When Cd6TeS4Se (Cm) is calculated with DFT-PBEsol, the energy relative to the composition-weighted average of Cd6S5Se and Cd6Te5Se in their Cm forms is 17.91 meV per atom.